[r2SCAN] ThCu2P2 (space group P-3m1): formation energy = -0.9 eV/atom
[HSE06] Li2SrCrN3 (space group Pbca): calculated least direct gap = 2.31 eV
[r2SCANh] KBeNbO4 (space group P63): net magnetic moment = 0.0 μB/atom
[r2SCAN] RbBiHgF6 (space group P-6): formation energy = -2.4 eV/atom
[r2SCAN] Sc6TeO12 (space group R-3): volume = 11 Å³/atom
[r2SCAN linear response] K2MoCl6 (space group C2/m): magnon bandwidth by linear response = 10 meV, Curie-Weiss temperature by linear response = -29 K, magnon speed by linear response = 6.3 km/s
[PBE] LiSmOSe (space group P4/nmm) (remark: 4f moments left out): net magnetic moment = 0.0 μB/atom
[HSE06] Li2ZnB2O5 (space group P1): calculated least direct gap = 6.23 eV, density = 3.05 g/cm³, energy above competing phases = 17 meV/atom
[r2SCAN] Sr7Co2O10 (space group Imm2): formation energy = -2.5 eV/atom
[r2SCAN+D4] AlSeBr (space group P3m1): density = 3.73 g/cm³; vs expt.: AlSeBr (monoclinic, P21/m): density 2.98 g/cm³
[r2SCAN+U] ilmenite-type ZnMnO3: density = 5.72 g/cm³
[HSE06] Ca2TiTcO6 (space group P21/c): largest atomic moment = 1.67 μB, magnetisation = 0.00 T, lead of parallel spins over the best other order = -40 meV per magnetic atom
[r2SCAN+rVV10] Li6Ge2C6Te5 (space group R-3m): formation energy = -0.5 eV/atom
[r2SCAN+rVV10] tellurium diiodide (space group P-3m1): net magnetic moment = 0.0 μB/atom
[r2SCAN+rVV10] LiCoMoCl6 (space group Pnn2): formation energy = -1.4 eV/atom
[r2SCAN] Li2Mn2(SO4)3 (space group Fmm2): largest atomic moment = 4.18 μB, magnetisation = 0.00 T, lead of parallel spins over the best other order = -7 meV per magnetic atom
[HSE06] SbOF (space group P21/m): calculated least direct gap = 4.66 eV
[r2SCAN+U] CoMnO2 (space group Pmc21): volume = 13 Å³/atom
[r2SCAN] K3Au12Si4 (space group R3m): density = 8.78 g/cm³, cohesive energy = 3.42 eV/atom, states at Fermi level = 0.22 per eV per atom
[r2SCAN+rVV10] Na2CoSe2 (space group Ibam): net magnetic moment = 0.0 μB/atom
[HSE06] NaSb4F13 (space group P1): calculated least direct gap = 5.96 eV
[r2SCAN] NaBiMgIrO6 (space group R3): calculated least direct gap = 0.53 eV
[r2SCAN] CsLiMoP2 (space group I-4m2): largest atomic moment = 0.58 μB, magnetisation = 0.00 T, size of the spin polarisation at Fermi level = 0.0 %, lead of parallel spins over the best other order = -9 meV per magnetic atom
[r2SCAN] Mn4FeIr (space group P4mm): formation energy = -0.1 eV/atom
[r2SCAN] Na2PdC2 (space group P-3m1): density = 3.27 g/cm³, cohesive energy = 4.33 eV/atom
[r2SCAN] Mg2Zr3F15 (space group P2/m): density = 2.92 g/cm³, energy above competing phases = 113 meV/atom, cohesive energy = 5.50 eV/atom, states at Fermi level = 0.12 per eV per atom
[r2SCAN] LaGdRh2Sn4 (space group Amm2): largest atomic moment = 7.16 μB, magnetisation = 0.00 T, size of the spin polarisation at Fermi level = 0.0 %, lead of parallel spins over the best other order = -7 meV per magnetic atom
[an optimally tuned hybrid (PBE-based)] CsNa2BP2 (space group I4/mmm): tuned share of exact exchange at short range = 28.8 %, spread of the Wannier function that it's tuned on = 3.31 Å²
[HSEsol] PdTeCl (space group Pnma): volume = 24 Å³/atom
[a test of r2SCAN's magnetic order (no splitting calculated)] vanadyl difluoride (space group Fdd2): mean altermagnetic splitting in HSE06 = 0.000 eV
[r2SCAN+rVV10] NaF2 (space group P-1): net magnetic moment = 0.0 μB/atom
[r2SCAN] Ta6Si3B (space group P63/mcm): density = 12.41 g/cm³, energy above competing phases = 480 meV/atom, cohesive energy = 7.03 eV/atom, states at Fermi level = 0.54 per eV per atom